First-principles data

formula & space group & method & computed band gap E$_{g}$ [eV] \\
\hline
CrNiTeO$_{6}$ & No. 163 & HSE06 & 1.55 \\
Ra$_{2}$InRuO$_{6}$ & Fm$\bar{3}$m, No. 225 & HSE06 & 2.48 \\
UCaSr$_{2}$N$_{4}$ & No. 10 & HSE06 & 1.88 \\
MnAgNaBr$_{4}$ & No. 74 & HSE06 & 3.56 \\